Computed values

## ordered In₀.₅Al₁.₅O₃ (space group R3̄, No. 148), R-3 order with 50% unlike pairs
DFT-PBE results
formation enthalpy: -2.6 eV atom⁻¹

## Ba₃O₉RuTi₂ (space group P4/mmm, No. 123)
SevenNet-0 (machine-learned potential) results
formation enthalpy: -2.7 eV atom⁻¹

## ordered PdGe₀.₅Si₀.₅ (space group Pmc2₁, No. 26)
RPBE results
remark: doubtful: it includes the strain energy of another functional's geometry
formation enthalpy: -0.4 eV atom⁻¹

## Mo₂N₃Ti (space group P2/m, No. 10)
PET-OMAD-S (machine-learned potential) results
formation enthalpy: -0.8 eV atom⁻¹

## BiCrO3 (space group Pnma)
PBE+U results
formation enthalpy: -2.0 eV atom⁻¹

## Al₂NiRu (space group P4/mmm, No. 123)
DFT-PBE results
formation enthalpy: -0.7 eV atom⁻¹

## Al₉CaNi (space group P6₃/mmc, No. 194)
DFT-PBE results
formation enthalpy: -0.2 eV atom⁻¹

## C₂VW (space group P3m1, No. 156)
DFT-PBEsol results
formation enthalpy: 0.3 eV atom⁻¹

## Hf₃Se₈Te₂V₂ (space group P3m1, No. 156)
DFT-PBE results
remark: doubtful: it includes the strain energy of another functional's geometry
formation enthalpy: -0.9 eV atom⁻¹

## CHfMoN (space group R3m, No. 160)
PW91 results
remark: doubtful: it includes the strain energy of another functional's geometry
formation enthalpy: -0.9 eV atom⁻¹

## ordered Hf₀.₅Ti₀.₅WSi₂ (space group Pmm2, No. 25)
rev-vdW-DF2 results
formation enthalpy: -0.2 eV atom⁻¹

## Al₂Rh (space group Fm3̄m, No. 225)
DFT-r2SCAN results
formation enthalpy: -0.7 eV atom⁻¹

## N₃Sc₂Y (space group I4/mmm, No. 139)
DFT-PBEsol results
formation enthalpy: -2.0 eV atom⁻¹

## LiLuO₂ (space group R3̄m, No. 166)
DFT-PBEsol results
formation enthalpy: -3.0 eV atom⁻¹

## CuN₂RbY (space group P4̄m2, No. 115)
SevenNet-0 (machine-learned potential) results
formation enthalpy: -0.3 eV atom⁻¹

## AlB₅N₆ (space group P6̄m2, No. 187)
revPBE+D3(BJ) results
formation enthalpy: -0.7 eV atom⁻¹